Simulation summary

| compound | space group | measured | method | remark | result |
|---|---|---|---|---|---|
| RuCo$_2$PtSi$_8$ | P2/m | - | revTPSS | doubtful: it includes the strain energy of another functional's geometry | formation energy -0.46 eV per atom |
| VNbCB | R3m | - | r²SCAN+rVV10 | - | density of states within about 0.2 eV of the Fermi energy 0.458 states/eV per atom; average electron speed at the Fermi level 3.921 10⁵ m/s |
| InAl$_3$P$_2$As$_2$ | Pmm2 | - | DFT-PBEsol | - | m$_h$* (harmonic average over directions) 0.247 m₀ |
| YNbO$_4$ | Cmmm | YNbO4 (C2/c): band gap = 4.1 eV | GW (G0W0 from LDA) | - | calculated E$_g$^dir 3.884 eV |